DFT results

4H-CSi (space group P6_3mc, #186), Cl-Mg pair (Cl_C–Mg_Si), energetically preferred configuration in each charge state by HSE06 (remark: not checked against measurements) => relaxation volume at charge -1, Fermi level at the top of the valence band 17.8 Å^3, relaxation volume for q = -1, E_F at the CBM 17.5 Å^3, sensitivity of the defect formation energy to biaxial tensile strain in the (001) plane, charge state -1, electron chemical potential at the VBM -443 meV/%, rate of change of the formation energy with uniaxial-stress tensile strain along [100], q = -1, Fermi energy at the valence band edge, lowest value over orientations -232 meV/%, maximum strain derivative of the defect formation energy over orientations, uniaxial tension along [100], charge state -1, Fermi level at the VBM -134 meV/%